Computed values

Calculations on Cs2 F1 Rb1 Te1 [P4/mmm] with GGA-PBEsol yield a ΘD (elastic) of 154.6 K.
Calculations on Ag1 Sn2 Sr1 Zn1 [I-4m2] with GGA-PBEsol yield an average volume per atom of 24.4 Å³ per atom.